Compound, Space group, Case, Theory, Remark, Result
TaW3 intermetallic, "Immm, no. 71", "(100) facet, 9.5 Å film", HSE06, -, N(E) within ~0.2 eV of E_F 0.526 states/eV per atom
FeCo3Ni3 intermetallic, "R3m, no. 160", -, PBEsol, -, volume per atom 10.5 Å^3/atom
Nb8Ir intermetallic, "Fmmm, no. 69", -, PET-OMAD-S (machine-learned potential), without LO-TO splitting, highest phonon wavenumber at q = 0 (without LO–TO splitting) 212 cm^-1
Ti3Ir2Pd intermetallic, "P4/mmm, no. 123", -, r²SCAN, -, calculated band gap 0.00 eV
La5Si3O, P63/mcm, "N substituting for O, 1 in 4", BLYP, doubtful: it includes the strain energy of another functional's geometry, substitution energy E_sub 2.81 eV
MgPb2SnSe4 (magnesium lead tin selenide), "C2/m, no. 12", "(010) facet, 6.3 Å film", r²SCAN, -, calculated band gap 0.00 eV
Cu2In2Sb (copper indium antimonide), "C2/m, no. 12", "point defect Pt(Cu), 1 in 12", HISS, -, N(E) within ~0.4 eV of E_F 0.312 states/eV per atom
FeCo2Ni intermetallic, "R3m, no. 160", "point defect Ga(Ni), 11.1% Ga", PBEsol, -, N(E) within ~0.4 eV of E_F 1.147 states/eV per atom; DOS spin polarization near E_F -40.30 %; net spin magnetic moment per cell 53.54 μB; maximum atom-resolved spin moment 2.261 μB
ZrSeTe, "Cm, no. 8", "freestanding sheet, 1 layer", r²SCAN+D3(BJ), -, cleavage energy 0.34 J m⁻²
Ge15Si, Cm, "neutral Si-on-Ge antisite (site 14 of 15), 64-atom cell", HISS, -, calculated widest DOS gap near the Fermi level E_F 1.004 eV; calculated gap between the highest occupied and lowest unoccupied levels 1.004 eV
Ti4N3 (titanium nitride), "I4/mmm, no. 139", -, PET-MAD-S 1.6 (machine-learned potential), -, volume per atom 10.7 Å^3/atom
Sr2NiPdIn2 intermetallic, "Pmn21, no. 31", -, SOGGA, doubtful: it includes the strain energy of another functional's geometry, alloy formation enthalpy from the Pnma parent compounds SrPdIn and SrNiIn 1.851 meV/atom
CoCu2Al3 intermetallic, "P3m1, no. 156", "point defect Co(Al) (q = 0) (next to 9 Al and 3 Co), 54-atom cell, from the pure elements", MACE-MPA-0 (machine-learned potential), -, formation energy E_f -0.19 eV
ZrSnS3Te, P3m1, "neutral S vacancy (site 2 of 3), 24-atom cell, from the pure elements", r²SCAN, doubtful: it includes the strain energy of another functional's geometry, formation energy E_f 1.82 eV
Sc2SbBi, Pbcm, "(100) surface, 8.3 Å film", HSE06, doubtful, calculated band gap 0.21 eV
(001) AuCuSeS3 surface, "P21/m, no. 11", 22.9 Å film, r²SCAN+rVV10, -, calculated band gap 0.50 eV
Zr5TiN6, P-3m1, "neutral Ti-on-Zr antisite (site 1 of 3), 36-atom cell, from the pure elements", HSE06, doubtful: it includes the strain energy of another functional's geometry, formation energy E_f 0.41 eV
MnRhTe (manganese rhodium telluride), -, "(110)-oriented film, about 11 Å thick (on the ordered crystal's own axes), with Fe for the outermost Mn", HSE06, -, N(E) within ~0.2 eV of E_F 0.233 states/eV per atom; DOS spin polarization near E_F 89.07 %; maximum atom-resolved spin moment 4.349 μB
Pt7Sb (platinum antimonide), "Fm-3m, no. 225", -, PBEsol, -, N(E) within ~0.4 eV of E_F 0.988 states/eV per atom
GaTaO4 (gallium tantalum oxide), "I41md, no. 109", -, PBEsol, without LO-TO splitting, highest phonon wavenumber at q = 0 (without LO–TO splitting) 850 cm^-1
Na2TlPO4, "I-42m, no. 121", -, MACE-MPA-0 (machine-learned potential), -, incompressibility 48 GPa
V2NiCu intermetallic, "P4/mmm, no. 123", -, PBEsol, -, minimum optical phonon frequency ω_min at the Γ point (imaginary modes negative) 147.1 cm^-1
LaHf2Ir2 intermetallic, "I4/mmm, no. 139", -, PBEsol, -, minimum optical phonon frequency ω_min at the Γ point (imaginary modes negative) 77.72 cm^-1
Hg3Zn3S2Se4, "P3m1, no. 156", "point defect Al(Zn) (site 2 of 3), 1 in 12", PBEsol, -, calculated gap between the highest occupied and lowest unoccupied levels 0.000 eV
ordered CaIrGa0.5Al0.5, "C2/c, no. 15", -, MACE-MPA-0 (machine-learned potential), -, formation energy per atom -0.61 eV/atom
Mo2C (molybdenum carbide), "R-3m, no. 166", "(11-20) facet, 5.9 Å film", LDA, doubtful: it includes the strain energy of another functional's geometry, surface energy σ 3.76 J m⁻²
CoPt4Ni2Cu intermetallic, "P4mm, no. 99", -, PBEsol, -, N(E) within ~0.4 eV of E_F 1.210 states/eV per atom; DOS spin polarization near E_F -35.27 %; maximum atom-resolved spin moment 1.951 μB
MgS (magnesium sulfide), "P42/mnm, no. 136", "(101) facet, 10.5 Å film", HSE12, -, VBM depth below vacuum 7.18 eV
WMo2Si6, Fmmm, "(010) surface, 7.8 Å film", r²SCAN+SOC, -, surface energy σ 2.48 J m⁻²
Mg2GeO4, "Fd-3m, no. 227", "point defect Si(O), 1 in 32", r²SCAN+rVV10, -, net spin magnetic moment per cell 2 μB; maximum atom-resolved spin moment 0.587 μB
Fe2Ga3 intermetallic, "P-3m1, no. 164", "(0001) facet, 9.8 Å film", PBEsol+DMFT, -, calculated band gap 0.00 eV
Cs2Li2ThSe4 (cesium lithium thorium selenide), "C2/m, no. 12", "point defect V(Cs) (q = 0), 27-atom cell", r²SCAN, -, average outward breathing displacement of the defect's nearest neighbours 0.024 Å; max. displacement of host atoms 0.175 Å